{"formula": "AlSi4C4N", "sg": "R3m", "case": "temperature: 300", "xc": "Boltzmann equation in r²SCAN", "mean κ_lat at T = 300 K obtained by solving the phonon Boltzmann equation with r2SCAN force constants [W/(m·K)]": 285.02, "r2SCAN phonon thermal conductivity κph in the direction of poorest heat conduction at 300 K [W/(m·K)]": 190.3, "κL,max/κL,min at 300 K (r2SCAN, BTE)": 1.75, "mean relative spectral width of the phonon modes at 300 K from Boltzmann transport theory at the r²SCAN level [%]": 0.15, "proportion of κL due to wave-like phonon tunnelling at 300 K (Boltzmann equation, r2SCAN) [%]": 0.06}
{"formula": "Ti2LuLaO7", "sg": "No. 4", "xc": "r²SCAN+U", "E_form [eV atom⁻¹]": -3.61}
{"formula": "ordered CdSb0.75As0.25", "sg": "No. 4", "case": "temperature: 300", "xc": "r²SCAN+rVV10", "lattice thermal conductivity along the most conductive direction at 300 K (BTE, r2SCAN) [W/(m·K)]": 1.08, "Tr(κL)/3 of the isotopically pure material at 300 K (BTE, r2SCAN functional) [W/(m·K)]": 0.89, "four-phonon contribution to the total scattering rate of heat-carrying phonons at 300 K (BTE, r2SCAN) [%]": 16.0, "Λ50 at 300 K (phonon BTE, r2SCAN) [nm]": 52.2, "lattice thermal conductivity along the a axis at 300 K from the Boltzmann transport equation with r2SCAN [W/(m·K)]": 1.08, "phonon thermal conductivity along b at 300 K from r²SCAN Boltzmann transport calculations [W/(m·K)]": 0.76}
{"formula": "(100) SnOsZrMg surface", "sg": "No. 216", "xc": "r²SCAN", "remark": "may be polar", "surface formation energy [J/m2]": 1.72}
{"formula": "V3Ti4SbO18", "sg": "No. 1", "case": "gap: HSE06, wavelength: 248, period: 100, width: 30, height: 150", "xc": "r²SCAN with the gap of HSE06, with independent particles", "thin-film refractive index (n) at λ = 248 nm": 2.97, "film k at 248 nm": 1.67}
{"formula": "ordered Hg0.4Zn0.6Se", "sg": "No. 44", "xc": "r²SCAN+rVV10", "E_form [eV atom⁻¹]": -0.58}
{"formula": "Mg5ZnNO10H7F4", "sg": "No. 4", "xc": "r²SCAN+rVV10", "bulk modulus K [GPa]": 49}
{"formula": "Si2BO4N", "sg": "P63/m", "case": "(10-10) surface", "xc": "r²SCAN+rVV10", "valence band maximum below the vacuum level [eV]": 7.78}
{"formula": "Cs7Cu7O16", "sg": "No. 12", "xc": "r²SCAN+U, from the elastic constants", "longitudinal sound velocity vl (polycrystalline average) [km s⁻¹]": 2.64, "polycrystalline transverse sound velocity [km s⁻¹]": 1.32, "elastic Debye temperature [K]": 142}
{"formula": "CuAl2AsSe2", "sg": "I-4m2", "case": "(001) surface", "xc": "r²SCAN", "surface formation energy [J/m2]": 0.32}
{"formula": "LaKTe2", "sg": "No. 166", "xc": "r²SCAN+rVV10", "theoretical density [g/cm3]": 4.69, "formation energy with respect to competing phases [meV per atom]": -90, "cohesive energy [eV atom⁻¹]": 4.28}
{"formula": "Be4GeTe5", "sg": "P3m1", "xc": "HSEsol", "average volume per atom [Å3/atom]": 23.0}